DFT results

Formula, Space group, System, Functional, Density of states within about 0.4 eV of the Fermi level [states/eV per atom]
Pt3In2, P63/mmc, "Sb substituting for In (site 3 of 3), 1 in 16", hybrid DFT (HSE06), 0.186